{"compound": "AlKTe2", "space_group": "Cccm, #66", "method": "SevenNet-l3i5+D3(BJ) (machine-learned potential)", "minimum optical phonon frequency ω_min at the Γ point (imaginary modes negative) [cm-1]": 45.02}
{"compound": "Hf4CN2", "space_group": "P-1", "method": "HSE06", "calculated energy gap [eV]": 0.00}
{"compound": "InPt2Ca2", "space_group": "C2/c, #15", "system": "+1.5% biaxial strain in the (100) plane", "method": "SevenNet-0 (machine-learned potential)", "V/N [Å³ per atom]": 23.6}
{"compound": "AlLiCu4", "space_group": "C2/m, #12", "method": "HSE06", "formation energy per atom [eV per atom]": -0.13}
{"compound": "H4SnNCl3", "space_group": "R3", "method": "HSE06", "formation energy per atom [eV per atom]": -0.78}
{"compound": "SrPd2SnP", "space_group": "I4mm", "system": "+2.4% biaxial strain in the (001) plane", "method": "LDA (VWN)", "DOS within ~0.2 eV of E_F [states/eV per atom]": 0.429}
{"compound": "Ca2SrAl2As4", "space_group": "C2/m", "system": "+4.5% shear strain between [001] and [010]", "method": "HSE06", "remark": "doubtful: the run may have ended in a false, metastable or unconverged electronic or spin state", "calculated direct gap E_g,dir [eV]": 0.638}
{"compound": "GaAlIn3P2As3", "space_group": "Pm, #6", "system": "-1.6% uniaxial strain along [001]", "method": "r2SCAN", "V/N [Å³ per atom]": 24.9}